Computed values

We ran r2SCAN+rVV10 on Br3 Sc2 [C2/m] and found that its shortest Sc–Br bond length is 2.64 Å. When In1 Rh1 Sn1 [I4/mmm] is calculated with DFT (r2SCAN), the Rh 4d partial density of states at the Fermi level per eV per Rh atom is 0.63, the In 5s partial density of states at the Fermi level per eV per In atom is 0.084, the In 5p partial density of states at the Fermi level per eV per In atom is 0.37, the Sn 5s partial density of states at the Fermi level per eV per Sn atom is 0.17 and the Sn 5p partial density of states at the Fermi level per eV per Sn atom is 0.27. We ran r2SCAN shifted to the HSE06 gap on Cr2 Mg1 O8 Sr1 [P-3m1] and found that its n(E ⊥ c) at 589 nm is 2.07 and its refractive index n in the crystallographic c direction at λ = 589 nm is 2.04. When MgGaAl2 [P4/mmm] is calculated with DFT (r2SCAN), the ω_p is 9.72 eV, the √⟨v_F²⟩ is 14.2 ×10⁵ m/s, the λ × ρ_0 is 7.63 ×10⁻¹⁶ Ω m², the minimum plasma frequency is 9.68 eV, the max. plasma freq. is 9.78 eV and the product of resistivity and electron mean free path along the most favourable axis is 7.57 ×10⁻¹⁶ Ω m². When As4 Ge1 Rh10 [R-3m] is calculated with DFT (r2SCAN), the As 4s electron count per atom (filled states) is 1.5, the centre of gravity of the occupied As 4s states with respect to the Fermi energy is -12.62 eV, the As 4p electron count per atom (filled states) is 3.3 and the centre of gravity of the occupied As 4p states with respect to the Fermi energy is -5.30 eV. When C8H10N2OS [P-1] is calculated with r2SCAN+rVV10, the shortest H–N bond length is 1.01 Å, the shortest C–H bond length is 1.08 Å, the shortest C–N bond length is 1.33 Å, the shortest C–O bond length is 1.36 Å, the first-neighbor distance r(C–C) is 1.38 Å and the shortest C–S bond length is 1.71 Å. When Cu1 Pa1 Pt1 [P63/mmc] is calculated with DFT (r2SCAN), the lightness (L*) is 76, the colour parameter a* is 5, the CIELAB b* is -2 and the chroma in the CIE L*a*b* colour space is 5. We ran DFT (r2SCAN) on Hf2ZrNiRh2Al3 [Amm2] (remark: metallic, and in good metals electrons carry most of the heat) and found that its K/G is 2.56, its longitudinal wave speed c_L is 5.26 km/s, its transverse acoustic velocity is 2.66 km/s, its average sound speed v_avg is 2.98 km/s, its Θ_D is 349 K and its glass limit of κ_lat is 0.91 W m⁻¹ K⁻¹. We ran DFT (r2SCAN) on Ca3YAs3 [P213] and found that its formation energy is -1.50 eV per atom. When Cu1 Nb1 S2 [P63/mmc] is calculated with DFT (r2SCAN), the atomic volume is 18.0 A^3/atom. We ran r2SCAN+rVV10 on LiRuCl6 [C2/m] and found that its V_zz(Li) is 0.14 ×10²¹ V/m², its Li-site field-gradient asymmetry parameter is 0.12, its magnitude of the Li quadrupole coupling constant is 0.135 MHz, its highest ν_NQR(Li) is 0.068 MHz, its V_zz(Ru) is -2.68 ×10²¹ V/m² and its Ru-site field-gradient asymmetry parameter is 0.41. We ran r2SCAN+rVV10 on Ca1 H6 O16 S4 [P-1] and found that its n-type DOS effective mass is 0.56 m₀, its effective density of states for electrons at T = 300 K is 1.1e+19 cm^-3, its energy difference between the first and second conduction bands is 1.36 eV, its m_h is 9.7 m₀, its m_dh* is 12 m₀ and its valence band effective density of states N_v at 300 K is 9.8e+20 cm^-3. When Ga2 Nd1 Ni1 [Cmmm] is calculated with DFT (r2SCAN), the stiffness matrix element C44 is 55.0 GPa, the stiffness matrix element C55 is 38.4 GPa and the stiffness matrix element C66 is 64.4 GPa. We ran DFT (r2SCAN) on Au3 Ba8 Rh1 [C222] and found that its bulk modulus B is 14 GPa. When K1 Na1 O3 V1 [C2/c] is calculated with r2SCAN+U shifted to the HSE06 gap, the n_∞ is 1.81, the electronic dielectric constant is 3.27, the index of refraction at 589 nm is 1.84, the Δn(λ → ∞) is 0.165, the double refraction for 589 nm light is 0.178 and the Abbe value is 29. We ran DFT (r2SCAN) on Bi4 Ni1 Pd2 [C2/m] and found that its magnitude of the Pd quadrupole coupling constant is 49.2 MHz and its highest ν_NQR(Pd) is 14.8 MHz.